Simulation summary

## NiPdZn4 in C2/m
r²SCAN results
field gradient Vzz (Ni): -0.79 ×10²¹ V/m²
field gradient's asymmetry (Ni): 0.88
quadrupole coupling size (Ni): 3.08 MHz
highest NQR line (Ni): 1.73 MHz
field gradient Vzz (Pd): -4.05 ×10²¹ V/m²
field gradient's asymmetry (Pd): 0.75

## SrCa3Mn2O8 in P4mm
r²SCAN+U results
electron effective mass: 0.43 m_e